At the DFT (PBEsol) level, Sr$_2$Mn$_2$ZnAs$_3$ (space group I4mm) (remark: not the ground state) shows a magnetic moment per atom of 0.69 μB per atom.